{"formula": "Pd8Si", "sg": "I4/mmm, tetragonal", "xc": "r²SCAN", "ΔE_f [eV per atom]": -0.19}
{"formula": "FrO2Sm", "sg": "R-3m, rhombohedral", "xc": "r²SCAN", "ΔE_f [eV per atom]": -2.73}